With HSE06@PBE, we obtain for the (0001) surface of K3P (space group P63/mmc) (5.1 Å film) an E_vac − E_CBM of 1.73 eV.
With DFT (PBEsol), we obtain for a (100) slab of ordered Ge₀.₅Si₀.₅O₂ (space group Pmn2₁, orthorhombic) (6.9 Å thin film) an E_vac − E_CBM of 5.57 eV.